| Compound | Space group | Theory | Mean atomic volume [Å3/atom] |
|---|---|---|---|
| Pt16Co8BP3 | P4mm | DFT (r2SCAN) | 14.1 |